Calculated properties

InP in F-43m, in shear on (110) along [1-10], other stresses relaxed
functional: DFT (r2SCAN)
length of the most stretched In–P bond at 38.5% shear strain: 2.596 Å
length of the most stretched In–P bond at 42% shear strain: 2.600 Å
length of the most stretched In–P bond at 45.5% shear strain: 2.605 Å
length of the most stretched In–P bond at 49% shear strain: 2.611 Å
length of the most stretched In–P bond at 52.5% shear strain: 2.616 Å
length of the most stretched In–P bond at 56% shear strain: 2.621 Å